First-principles data

rhombohedral Zr2PdZn16 (space group R3m, No. 160)
functional: r2SCAN meta-GGA
average interband ε₂ between 800 and 2500 nm: 42

rhombohedral CoPd2Cu (space group R-3m, No. 166)
functional: r2SCAN meta-GGA
average interband ε₂ between 800 and 2500 nm: 37

CaLaPd2P2 (space group P-3m1)
functional: r2SCAN meta-GGA
average interband ε₂ between 800 and 2500 nm: 13

monoclinic Th4OsRhTe2 (space group P2/m, No. 10)
functional: r2SCAN+rVV10
average interband ε₂ between 800 and 2500 nm: 18